First-principles data

a single N adatom on the Au(111) surface was studied in r2SCAN+rVV10, where its d<sub>TS</sub>(ad–Au), shortest, lowest-barrier hop equals 1.99 Å, its Δz from the clean surface's topmost atom, at the saddle point of the hop with the lowest activation energy equals 1.15 Å, its Bader charge at the transition state of the lowest-barrier hop equals -0.66 e and its absolute Hirshfeld spin moment of the adatom at the saddle point of the easiest hop equals 0.00 Bohr magnetons.